First-principles data

four-coordinate vacancy adjacent to Nb and Mg in the polar phase of HfO<sub>2</sub> (Δμ(O) = −4 eV) | VASP (PBEsol, Makov-Payne) | depth of the first electron 1.75 eV | correlation energy U 0.478 eV